Q: What does r²SCAN give for Rh2AuZn3 in Cmmm?
A: The colour CIELAB (L*) is 79, the colour CIELAB (a*) is 0.00, the colour CIELAB (b*) is 3 and the colour CIELAB (C*) is 3.

Q: What does r²SCAN give for Ca2PdCu3Sn4 in P-4m2?
A: The colour CIELAB (L*) is 79, the colour CIELAB (a*) is 11, the colour CIELAB (b*) is 14 and the colour CIELAB (C*) is 17.

Q: What does r²SCAN give for Cu2Zn8Ga in C2/m?
A: The colour CIELAB (L*) is 91, the colour CIELAB (a*) is -2, the colour CIELAB (b*) is -1 and the colour CIELAB (C*) is 2.

Q: What does r²SCAN give for Rh6VZn in P4/mmm?
A: The colour CIELAB (L*) is 90, the colour CIELAB (a*) is 0.00, the colour CIELAB (b*) is 1 and the colour CIELAB (C*) is 1.

Task: estimate the r²SCAN result for SiV3Zr2 in P63/mmc.
Answer: colour CIELAB (L*) 78, colour CIELAB (a*) 2, colour CIELAB (b*) 1 and colour CIELAB (C*) 2

Q: What does r²SCAN give for AgAlLaZn in F-43m?
A: The colour CIELAB (L*) is 82, the colour CIELAB (a*) is 3, the colour CIELAB (b*) is 9 and the colour CIELAB (C*) is 10.

Task: estimate the r²SCAN result for pyrochlore Eu2O7Ru2.
Answer: colour CIELAB (L*) 55, colour CIELAB (a*) 6, colour CIELAB (b*) -3 and colour CIELAB (C*) 7

Task: estimate the r²SCAN result for Al5Au2Y in Immm.
Answer: colour CIELAB (L*) 83, colour CIELAB (a*) -1, colour CIELAB (b*) -2 and colour CIELAB (C*) 2

Q: What does r²SCAN give for Al2Au8In in C2/m?
A: The colour CIELAB (L*) is 87, the colour CIELAB (a*) is 1, the colour CIELAB (b*) is 5 and the colour CIELAB (C*) is 5.

Q: What does r²SCAN give for Mg5Y in P6/mmm?
A: The colour CIELAB (L*) is 87, the colour CIELAB (a*) is 0.00, the colour CIELAB (b*) is 0.00 and the colour CIELAB (C*) is 0.00.

Task: estimate the r²SCAN result for As2Pt5 in C2/c.
Answer: colour CIELAB (L*) 79, colour CIELAB (a*) -1, colour CIELAB (b*) 3 and colour CIELAB (C*) 3

Q: What does r²SCAN give for Al8NiZr2 in P4/mmm?
A: The colour CIELAB (L*) is 76, the colour CIELAB (a*) is -1, the colour CIELAB (b*) is -1 and the colour CIELAB (C*) is 2.

Task: estimate the r2SCAN+rVV10 result for SbSn3 in P4/mmm.
Answer: colour CIELAB (L*) 96, colour CIELAB (a*) 0.00, colour CIELAB (b*) 0.00 and colour CIELAB (C*) 0.00

Q: What does r²SCAN give for CaSc3Pd8 in R3m?
A: The colour CIELAB (L*) is 82, the colour CIELAB (a*) is 1, the colour CIELAB (b*) is 2 and the colour CIELAB (C*) is 2.

Task: estimate the r²SCAN result for Hf2N in P42/mnm.
Answer: colour CIELAB (L*) 70, colour CIELAB (a*) 3, colour CIELAB (b*) 2 and colour CIELAB (C*) 4

Task: estimate the r²SCAN result for Ba2Ga4Si3Zn in P-4m2.
Answer: colour CIELAB (L*) 81, colour CIELAB (a*) 0.00, colour CIELAB (b*) 1 and colour CIELAB (C*) 2

Q: What does r²SCAN give for BaIrSn in P21/c?
A: The colour CIELAB (L*) is 71, the colour CIELAB (a*) is 3, the colour CIELAB (b*) is 1 and the colour CIELAB (C*) is 3.

Task: estimate the r²SCAN result for Ga2Y2Zn in P4/mbm.
Answer: colour CIELAB (L*) 74, colour CIELAB (a*) 4, colour CIELAB (b*) -2 and colour CIELAB (C*) 5

Task: estimate the r²SCAN result for Al2Ba2CaPt7 in R-3m.
Answer: colour CIELAB (L*) 79, colour CIELAB (a*) -2, colour CIELAB (b*) 4 and colour CIELAB (C*) 5

Q: What does r²SCAN give for SrLa2Zn2Ga2 in R-3m?
A: The colour CIELAB (L*) is 85, the colour CIELAB (a*) is -3, the colour CIELAB (b*) is 2 and the colour CIELAB (C*) is 4.

Task: estimate the r²SCAN result for B7Fe2 in Pbam.
Answer: colour CIELAB (L*) 74, colour CIELAB (a*) -1, colour CIELAB (b*) 4 and colour CIELAB (C*) 4

Q: What does r²SCAN give for AsTe5Ti4 in C2/m?
A: The colour CIELAB (L*) is 66, the colour CIELAB (a*) is 5, the colour CIELAB (b*) is -4 and the colour CIELAB (C*) is 7.

Q: What does r²SCAN give for CuO4Sr2 in I4/mmm?
A: The colour CIELAB (L*) is 67, the colour CIELAB (a*) is 10, the colour CIELAB (b*) is -5 and the colour CIELAB (C*) is 11.

Task: estimate the r²SCAN result for AgYZn10 in Pmmm.
Answer: colour CIELAB (L*) 83, colour CIELAB (a*) -2, colour CIELAB (b*) -2 and colour CIELAB (C*) 2

Task: estimate the r²SCAN result for Ba4Pt3 in I-43d.
Answer: colour CIELAB (L*) 63, colour CIELAB (a*) -16, colour CIELAB (b*) -2 and colour CIELAB (C*) 16

Task: estimate the r²SCAN result for La2Pd5 in Cccm.
Answer: colour CIELAB (L*) 72, colour CIELAB (a*) 2, colour CIELAB (b*) -4 and colour CIELAB (C*) 5

Task: estimate the r2SCAN+rVV10 result for BaYAu2Sb2 in P-3m1.
Answer: colour CIELAB (L*) 77, colour CIELAB (a*) -1, colour CIELAB (b*) 9 and colour CIELAB (C*) 9

Q: What does r²SCAN give for Mg5Sc in C2/m?
A: The colour CIELAB (L*) is 89, the colour CIELAB (a*) is -1, the colour CIELAB (b*) is 1 and the colour CIELAB (C*) is 1.

Q: What does r²SCAN give for GeHf2Rh in P21/m?
A: The colour CIELAB (L*) is 75, the colour CIELAB (a*) is 0.00, the colour CIELAB (b*) is 5 and the colour CIELAB (C*) is 5.

Q: What does r²SCAN give for Ba2CaRuO6 in Fm-3m?
A: The colour CIELAB (L*) is 56, the colour CIELAB (a*) is 5, the colour CIELAB (b*) is -6 and the colour CIELAB (C*) is 8.

Q: What does r²SCAN give for Hf3PdPt12 in P4/mmm?
A: The colour CIELAB (L*) is 81, the colour CIELAB (a*) is 1, the colour CIELAB (b*) is 3 and the colour CIELAB (C*) is 3.

Q: What does r²SCAN give for Cu2Mg4Sr in P42/mnm?
A: The colour CIELAB (L*) is 91, the colour CIELAB (a*) is -3, the colour CIELAB (b*) is 3 and the colour CIELAB (C*) is 4.